| Compound | Symmetry | Theory | Atomic volume [Å^3/atom] |
|---|---|---|---|
| Y₄RuCo | I422 | MS0 | 24.1 |
| BaLaCuSe3 | Cmcm | PBEsol0 | 27.1 |